First-principles data

DFT-LDA predicts that Cl substituting for O in Hf2O (Pnnm) (1 in 8) has a DOS within ~0.4 eV of E$_{F}$ of 0.375 states/eV per atom.